SiS (Pnma, no. 62); DFT (r2SCAN); ρ: 2.50 g/cc; formation energy with respect to competing phases: 481 meV per atom; cohesive energy Ec: 3.90 eV atom⁻¹ [experiment: SiS (phase not stated): density = 1.85 g/cm³]
Cs2CoSiO4 (Cmc21); r²SCAN+U; ρ: 4.66 g/cc; formation energy with respect to competing phases: -28 meV per atom
W2CuYO8 (P2/c, no. 13); DFT (r2SCAN); ρ: 7.35 g/cc; formation energy with respect to competing phases: 14 meV per atom; cohesive energy Ec: 6.34 eV atom⁻¹
Sc2GeO5 (Amm2, no. 38); DFT (r2SCAN); ρ: 4.14 g/cc; formation energy with respect to competing phases: 114 meV per atom; cohesive energy Ec: 6.27 eV atom⁻¹
Hf3Te (Pm-3m); DFT (r2SCAN); ρ: 12.92 g/cc; formation energy with respect to competing phases: 276 meV per atom; cohesive energy Ec: 5.50 eV atom⁻¹; DOS(EF): 0.85 per eV per atom
Ti4ZnIn3 (P4/mmm); DFT (r2SCAN); ρ: 6.87 g/cc; formation energy with respect to competing phases: 16 meV per atom; cohesive energy Ec: 3.68 eV atom⁻¹; DOS(EF): 0.48 per eV per atom
ordered In0.5GaAl0.5O3 (Pna2_1, no. 33); DFT (r2SCAN); ρ: 5.87 g/cc; cohesive energy Ec: 5.16 eV atom⁻¹
Ni2Mg2Ge (C2/c, no. 15); DFT (r2SCAN); ρ: 5.26 g/cc; formation energy with respect to competing phases: 55 meV per atom; cohesive energy Ec: 3.62 eV atom⁻¹; DOS(EF): 0.48 per eV per atom
HfGdB4 (P6/mmm, no. 191); DFT (r2SCAN); ρ: 9.48 g/cc; formation energy with respect to competing phases: 10 meV per atom; cohesive energy Ec: 6.67 eV atom⁻¹; DOS(EF): 0.19 per eV per atom
In5As3Se3 (Pmm2); r²SCAN+rVV10; ρ: 5.39 g/cc; formation energy with respect to competing phases: 15 meV per atom; cohesive energy Ec: 3.26 eV atom⁻¹
CuMnGaS3 (Cm); DFT (r2SCAN); ρ: 4.03 g/cc; formation energy with respect to competing phases: 23 meV per atom; cohesive energy Ec: 3.95 eV atom⁻¹
V3Ca2O8 (C2/m, no. 12); r²SCAN+U+rVV10; ρ: 3.87 g/cc; formation energy with respect to competing phases: 26 meV per atom
Zr8C4N3 (C2/m); DFT (r2SCAN); ρ: 6.73 g/cc; formation energy with respect to competing phases: 21 meV per atom; cohesive energy Ec: 7.41 eV atom⁻¹; DOS(EF): 0.24 per eV per atom
Cu3TeS2 (C2/m, no. 12); hybrid DFT (HSE06); ρ: 5.42 g/cc; formation energy with respect to competing phases: 98 meV per atom
CaLi2Br4 (Cmmm, no. 65); DFT (r2SCAN); ρ: 3.40 g/cc; formation energy with respect to competing phases: 30 meV per atom; cohesive energy Ec: 3.47 eV atom⁻¹
CoY2BaO5 (P2_1/c, no. 14); r²SCAN+U; ρ: 6.06 g/cc; formation energy with respect to competing phases: -2 meV per atom
RhNbSb (F-43m, no. 216); DFT (r2SCAN); ρ: 8.89 g/cc; formation energy with respect to competing phases: 160 meV per atom; cohesive energy Ec: 5.25 eV atom⁻¹; DOS(EF): 0.63 per eV per atom
CoTa2O6 (P42/mnm); r²SCAN+U; ρ: 8.31 g/cc; formation energy with respect to competing phases: -42 meV per atom
Ga2Sr3O6 (R-3, no. 148); DFT (r2SCAN); ρ: 4.64 g/cc; formation energy with respect to competing phases: 45 meV per atom; cohesive energy Ec: 5.18 eV atom⁻¹
Ag2IrO4 (C2/m); DFT (r2SCAN); ρ: 8.80 g/cc; formation energy with respect to competing phases: 2 meV per atom; cohesive energy Ec: 3.96 eV atom⁻¹; DOS(EF): 0.44 per eV per atom
Tc2Sc5C7 (Cmmm, no. 65); DFT (r2SCAN); ρ: 4.91 g/cc; formation energy with respect to competing phases: -43 meV per atom; cohesive energy Ec: 6.73 eV atom⁻¹; DOS(EF): 0.19 per eV per atom
AlGe3C3N (Pm, no. 6); DFT (r2SCAN); ρ: 5.24 g/cc; formation energy with respect to competing phases: 412 meV per atom; cohesive energy Ec: 5.35 eV atom⁻¹
Ni2LuO4 (Fd-3m, no. 227); DFT (r2SCAN); ρ: 7.56 g/cc; formation energy with respect to competing phases: 160 meV per atom; cohesive energy Ec: 5.53 eV atom⁻¹; DOS(EF): 0.53 per eV per atom
marcasite-type RuSb2; DFT (r2SCAN); ρ: 8.87 g/cc; formation energy with respect to competing phases: -139 meV per atom; cohesive energy Ec: 4.08 eV atom⁻¹ [experiment: density = 9.063 g/cm³ (loellingite, 298 K)]
Pd5Ge2 (C2/c, no. 15); DFT (r2SCAN); ρ: 10.46 g/cc; formation energy with respect to competing phases: 49 meV per atom; cohesive energy Ec: 4.47 eV atom⁻¹; DOS(EF): 0.30 per eV per atom
HoFe3Ge2 (P63/mmc); DFT (r2SCAN); ρ: 8.41 g/cc; formation energy with respect to competing phases: 20 meV per atom; DOS(EF): 0.58 per eV per atom
AlLiGeTe4 (I-4, no. 82); DFT (r2SCAN); ρ: 4.46 g/cc; formation energy with respect to competing phases: 18 meV per atom; cohesive energy Ec: 3.08 eV atom⁻¹
MgCdTe2 (P-4m2); DFT (r2SCAN); ρ: 4.72 g/cc; formation energy with respect to competing phases: 3 meV per atom; cohesive energy Ec: 2.64 eV atom⁻¹
AlCo2Fe2 (R-3m, no. 166); DFT (r2SCAN); ρ: 7.34 g/cc; formation energy with respect to competing phases: 40 meV per atom; cohesive energy Ec: 4.76 eV atom⁻¹; DOS(EF): 0.41 per eV per atom
ordered As2Te1.5S1.5 (P2_1/m, no. 11); r²SCAN+rVV10; ρ: 4.95 g/cc; formation energy with respect to competing phases: 81 meV per atom; cohesive energy Ec: 2.92 eV atom⁻¹; DOS(EF): 0.02 per eV per atom
Cu2Mg3As4O16 (P1, no. 1); r²SCAN+U; ρ: 4.07 g/cc; formation energy with respect to competing phases: 117 meV per atom
Ni2Ca3O6 (I4/mmm, no. 139); DFT (r2SCAN); ρ: 4.33 g/cc; formation energy with respect to competing phases: 72 meV per atom; cohesive energy Ec: 5.18 eV atom⁻¹; DOS(EF): 0.15 per eV per atom